When the V_Os–He complex in OsAl [Pm-3m, No. 221] is calculated with r2SCAN+rVV10 on rescaled r2SCAN geometries (remark: not checked against measurements), the log10 of the vacancies per host atom needed to trap half of the He (100 °C) is -46.7, the log10 of the vacancies per host atom needed to trap half of the He (400 °C) is -25.8 and the log10 of the vacancies per host atom needed to trap half of the He (800 °C) is -16.2.